Calculated properties

the gas-phase dissociative electron attachment e⁻ + C5Me5H → C10H15⁻ (SMILES [CH2]C1=C(C)C(C)C(C)=C1C) + H, parent molecule: pentamethylcyclopentadiene | B2GP-PLYP-D3(BJ)//ωB97X-D3(BJ) (remark: not checked against measurements) | thermodynamic threshold energy at 0 K 3.09 eV
oxygen vacancy near the a-HfO<sub>2</sub>/a-In<sub>3</sub>GaZn<sub>2</sub>O<sub>8</sub> interface, 0.5 Å into the amorphous In3GaZn2O8 from interface 2, total charge +1, reaction: H in the O vacancy → the vacancy + H on a nearby anion | HISS (remark: one path at one site in one model; the products have a lower arrangement; not checked against measurements) | back-reaction barrier, E<sub>b</sub>,rev 0.53 eV | reaction energy 1.16 eV
the gas-phase dissociative ionization e⁻ + GeFI2 → GeI2 + F⁺ + 2 e⁻ | B2GP-PLYP-D3(BJ)//ωB97X-D3(BJ) (remark: not checked against measurements) | thermodynamic threshold energy at 0 K 20.79 eV
the gas-phase reaction WF6 + H2 → WHF5 + HF | ωB97M-V//PBE0-D3(BJ) (remark: not checked against measurements) | ΔH_298K for the reaction 152.3 kJ/mol | Gibbs energy change on reaction at 298 K and 1 bar 138 kJ/mol | Gibbs energy change on reaction at 500 K and 1 bar 130 kJ/mol | Gibbs energy change on reaction at 700 K and 1 bar 122 kJ/mol
zinc-blende GaAs [F-43m], C on As's site next to a vacancy of As, charge +2, atom: C with 4 Ga at 1.98 to 2.09 Å, part of the defect | PBEsol ΔSCF on r²SCAN geometries (remark: such values missed their lab check; one k-point can split like atoms by about 0.3 eV) | C 1s core-level shift with respect to C_As in the -1 charge state 0.72 eV
wurtzite AlN with Y replacing Al at the 180° domain wall on (10-10), zigzag IDB*, defect charge 0 e, 1 defect/93 Å² of domain wall, wall constrained to stay flat while moving | HSE06 on r²SCAN+rVV10 geometries (remark: not checked against measurements) | domain-wall step barrier through the defect, easier direction 3.208 eV | activation energy of the single wall step that crosses the defect, taken in the harder direction 3.358 eV | overall DW propagation barrier across the defect site (easier direction) 3.285 eV | overall energy barrier for the domain wall to pass the defect, harder direction 3.358 eV | energy barrier for moving the defect-free domain wall over the same wall area 3.071 eV
Mn substituting for Ru at the Σ5 (310)[001] symmetric tilt grain boundary in CsCl-type RuAl, substituting for Ru 3.2 Å from the boundary plane, one solute atom per 0.84 nm² | r²SCAN (remark: not checked against measurements) | E<sub>seg</sub> vs. substitutional solute in bulk RuAl (E<sub>seg</sub> < 0: segregation favored) 0.17 eV
an isolated pair of neutral Mo and Pd atoms, lowest electronic state found, relative to the separate atoms | scalar-relativistic MP2 (remark: not checked against measurements) | interaction potential at an internuclear distance of 0.45 Å 3812.8 eV | interaction potential at an internuclear distance of 0.5 Å 2786.5 eV | interaction potential at an internuclear distance of 0.6 Å 1592.4 eV | interaction potential at an internuclear distance of 0.7 Å 940.0 eV | interaction potential at an internuclear distance of 0.8 Å 547.5 eV | interaction potential at an internuclear distance of 0.9 Å 321.7 eV
reaction RhCp(CO)2* + O* → Rh(cyclo[CCHCHCHCH])(CO)2* + OH* on Rh(211) | rev-vdW-DF2 (remark: this method puts whole depositions too far uphill; a bond is so stretched that an adsorbate may be little more than its pieces) | reaction energy with each species adsorbed separately 0.01 eV
O interstitial in amorphous In-Ga-Zn-O (In:Ga:Zn = 2:1:1), at a site where it rests at charge 0 as a peroxide ion, with O bonded to In at 2.25 Å, In at 2.30 Å, In at 2.63 Å, and O bonded to In at 2.18 Å, In at 2.29 Å, In at 2.30 Å | HSE (remark: a learned potential made the glass; not checked against measurements, and a related check on crystals missed; one site in one model; includes a lasting rearrangement of the glass) | transition level ε(−2/0) measured from the VBM 1.22 eV
the reaction N(CH3)3* → CH3N(CH2)CH3* + H* on Al/Rh-terminated RhAl(110) | harmonic transition-state theory on r²SCAN+rVV10//rev-vdW-DF2 (remark: the same calculation in rev-vdW-DF2 missed its lab check on barriers) | log10 of the forward rate coefficient in s⁻¹ at 200 °C 5.9 | log10 of the forward rate coefficient in s⁻¹ at 300 °C 7.1 | log10 of the forward rate coefficient in s⁻¹ at 400 °C 7.9 | log10 of the reverse rate constant in s⁻¹ at 300 °C, per site at unit coverages 5.3 | log10 of the reactive sticking coefficient at 300 °C -0.6
polar orthorhombic zirconium(IV) oxide, nitrogen-on-oxygen substitution, Wyckoff 4a site with 3 Zr + 1 O neighbours, mean distance 2.23 Å, chemical potentials set to the elemental phases | rev-vdW-DF2 with HSE06 band edges (remark: not checked against measurements) | formation energy for E<sub>F</sub> in the middle of the band gap 4.55 eV | most stable charge state with the Fermi level at midgap -1 e
SiO<sub>2</sub>/Si<sub>0.75</sub>Ge<sub>0.25</sub>(001) strained to Si, Si dangling bond (backed by two Si and one Ge, a centre of the Pb family) near the interface, 0.9 Å into the Si0.75Ge0.25 from interface 1, total charge 0, reaction: Si-H + HF → Si-F + H2 | r²SCAN+rVV10 (remark: one path at one site in one model; the products have a lower arrangement; not checked against measurements) | back-reaction barrier, E<sub>b</sub>,rev 1.98 eV | reaction energy -0.46 eV
an isolated pair of neutral N and Pb atoms, lowest electronic state found, head-on collision, by centre-of-mass energy | scalar-relativistic MP2 (remark: not checked against measurements) | minimum interatomic separation R<sub>min</sub> in a collision at 1000 eV 0.4874 angstrom | minimum interatomic separation R<sub>min</sub> in a collision at 3000 eV 0.325 angstrom
Cl_O defect in a-In-Ga-Zn-O with a cation ratio of In:Ga:Zn = 1:4:1, charge +1, as a chloride ion, with Cl bonded to Zn at 2.32 Å, Zn at 2.42 Å, Ga at 2.60 Å, In at 2.60 Å | r²SCAN (remark: a learned potential made the glass) | maximum harmonic wavenumber ν̃_max of the defect atoms, host held fixed 286 cm⁻¹ | Bader partial charge on that chlorine -0.65 e
gas-phase dissociative ionization e⁻ + SiMe3(nPr) → SiMe2(nPr) + CH3⁺ + 2 e⁻ | CCSD(T)//ωB97X-D3(BJ) (remark: not checked against measurements) | thermodynamic threshold energy at 0 K 13.76 eV
P21/c ZrO<sub>2</sub> with 6.25% of the cations replaced by Lu and 6.25% by Nb, cell and ions relaxed to zero stress, single Zr<sub>28</sub>Lu<sub>2</sub>Nb<sub>2</sub>O<sub>64</sub> SQS cell | r²SCAN+rVV10 | monoclinic cell angle 99.1 degrees | volume per cation site 34.98 Å3
amorphous SiO<sub>2</sub> surface bearing 4.1 OH groups per nm², bis(cyclopentadienyl)dimethylhafnium adsorbed on a full inhibitor layer of butylphosphonic acid (bound by BuPO3H2 + OH* → PC4H10O3* + H2O; 3.4 per nm²), less one molecule per cell,, surface cell area 1.45 nm², p = 10 Pa | transition-state theory on ωB97M-V//r²SCAN+rVV10 (remark: not checked against measurements; one patch of a glass that a learned potential made; the slab has a lower form; with estimated vibrations) | log10 θ<sub>mol</sub>,eq (fractional, non-reactive) at 250 °C -5.9
non-crystalline Ga-Zn oxide of metal composition Ga:Zn = 2:1, Ga atom (bonded to 4 O; 3.72 Å from the defect) at an O vacancy holding one H (charge +1; as H on metal; the missing O was bonded to 2 Ga and 1 Zn; nearest metals Ga at 1.8 Å, Zn at 2.2 Å, Ga at 2.8 Å, Ga at 3.1 Å and Ga at 3.3 Å) | HSE06 on r²SCAN geometries (remark: such values missed their lab check; a learned potential made the glass; the sign means little, as η is near 1) | gallium-71 quadrupolar coupling C_Q 22.1 MHz
glassy InGaZnO<sub>4</sub>, In atom (bonded to 5 O; 3.47 Å from the defect) at an O vacancy (charge 0; the missing O was bonded to 2 Ga and 1 Zn; nearest metals Ga at 1.1 Å, Zn at 2.1 Å, Ga at 2.8 Å, Ga at 3.0 Å and Ga at 3.2 Å) | r²SCAN (remark: not checked against measurements; a learned potential made the glass; with the core hole its sign may differ) | initial-state In 1s core-level binding energy shift relative to the In average in the defect-free film -0.03 eV | initial-state indium 1s core-electron binding energy minus that of the same atom without the defect -0.19 eV
gaseous HfH(vinyl)3⁻, doublet, rearranged, anion of: hydridotrivinylhafnium | ωB97X-D3(BJ) | net atomic charge of hafnium in the Hirshfeld scheme 0.46 e | Hirshfeld ρ<sub>s</sub>(Hf) 0.52
gas-phase dissociative ionization e⁻ + Mo(NtBu)2 → Mo(NtBu)⁺ + NtBu + 2 e⁻ | B2GP-PLYP-D3(BJ)//ωB97X-D3(BJ) (remark: not checked against measurements; a ground state's spin is unsure; spin-contaminated) | thermodynamic threshold energy at 0 K 11.12 eV
Σ19 (116)[1-10] symmetric tilt grain boundary in bcc Mo | r²SCAN (remark: this method missed its lab check) | GBE 2.155 J/m^2 | interface excess volume per area 0.30 angstrom
CCHC(C)O* → CCHCO* + C* on Ru(10-15) | rev-vdW-DF2 | transition-state C–C bond length for the bond being broken 2.09 angstrom | ν<sub>imag</sub> of the transition state (magnitude, slab frozen) 234 cm⁻¹ | Q<sub>ads</sub>^TS (Bader, net) -1.48 e | ZPE correction to the forward barrier -0.04 eV
isolated P⁰–Zn⁰ atom pair, lowest-energy spin-unrestricted solution found | scalar-relativistic r²SCAN | difference between the numbers of majority- and minority-spin electrons at 1.1 Å 1 | difference between the numbers of majority- and minority-spin electrons at 1.2 Å 1 | difference between the numbers of majority- and minority-spin electrons at 1.3 Å 1 | difference between the numbers of majority- and minority-spin electrons at 1.4 Å 1 | difference between the numbers of majority- and minority-spin electrons at 1.5 Å 1 | difference between the numbers of majority- and minority-spin electrons at 1.6 Å 1
baddeleyite-type hafnium(IV) oxide, calcium-on-hafnium substitution, optimal growth conditions for doping, Ca at -5.74 eV and Hf at -9.21 eV on a chemical-potential scale where the pure elements are 0 | r²SCAN with HSE06 band edges + a polaron self-interaction correction (remark: not checked against measurements) | formation energy in the -1 charge state with the Fermi level at the valence band maximum 4.49 eV
gas-phase reaction Nb((CH<sub>3</sub>)<sub>3</sub>CN)(N(CH<sub>3</sub>)<sub>2</sub>)3 + SiH<sub>4</sub> → Nb((CH<sub>3</sub>)<sub>3</sub>CNH)(N(CH<sub>3</sub>)<sub>2</sub>)3(SiH<sub>3</sub>) | PW6B95-D3(BJ)//ωB97X-D3(BJ) (remark: not checked against measurements) | 298 K reaction enthalpy 31.3 kJ/mol
MgCu2-type LuAl<sub>2</sub> | GGA-PBEsol (remark: not checked against measurements) | λ<sub>ep</sub> 0.373 | transport electron-phonon coupling constant λ<sub>tr</sub> 0.387 | ω<sub>log</sub> 18.5 meV
a Si vacancy near the interface of SiO2 on the polar faces of 4H-SiC, 6.4 Å into the 4H-SiC from interface 2, the C face, (000-1), of 4H-SiC against SiO2, at a site bonded to 4 C | HSE (remark: one site in one model; the defect moves or rebonds away from this site) | integrated spin density in charge state +2 0.00 Bohr magnetons | smallest C-C interatomic distance across the vacant site (charge state +2) 1.50 angstrom
NCHCHN adsorbed on Al/Ni-terminated NiAl(110) | optB88-vdW//rev-vdW-DF2 (remark: the same calculation in rev-vdW-DF2 missed its lab check) | formation energy (gas-phase references: NH<sub>3</sub>, CH<sub>4</sub>, H<sub>2</sub>) 2.49 eV
Si-H bond breaking by aqueous OH⁻ etchant on silicon (Si(SiH<sub>3</sub>)(OH)<sub>2</sub>-H cluster model), 3 additional explicit water molecules, 1 M etchant, associative pathway, not the lowest path found | ωB97M-V/SMD//B3LYP-D4 (remark: this method missed its lab check) | effective activation Gibbs energy at 25 °C (maximum rise above the lowest preceding minimum, reactants included) 42.2 kJ/mol
otherwise H-saturated Si(110), reaction SiHCl3(g) → SiHCl2* + Cl* (dissociative adsorption) at two bonded surface atoms (bare Si and bare Si), cell cross-section 1.25 nm² parallel to the surface | transition-state theory on RPBE//r²SCAN+rVV10 (remark: r2SCAN+rVV10 missed its lab check on barriers) | decadic logarithm of the rate per available site in 1/s, from the gas phase over the barrier, at 1 Torr and 400 °C -3.9 | decadic logarithm of the rate per available site in 1/s, from the gas phase over the barrier, at 1 Torr and 600 °C -2.7 | decadic logarithm of the rate per available site in 1/s, from the gas phase over the barrier, at 1 Torr and 800 °C -1.9 | decadic logarithm of the rate per available site in 1/s, from the gas phase over the barrier, at 1 Torr and 1000 °C -1.4